When ZnCdHg6S4Te2Se2 (Cm) is calculated with PBEsol, the ΔE_mix vs. Imm2 CdHg₃S₂TeSe and Imm2 ZnHg₃S₂TeSe is 0.623 meV atom⁻¹.